Formula & Space group & Theory & Remark & Zn$_6$SSe$_2$Te$_3$–Mg$_6$SSe$_2$Te$_3$ mixing energy (Pm endmembers as reference) [meV/atom] \\
\hline
Mg$_5$ZnSSe$_2$Te$_3$ & Pm & HSE06 hybrid DFT & doubtful: it includes the strain energy of another functional's geometry & 16.34 \\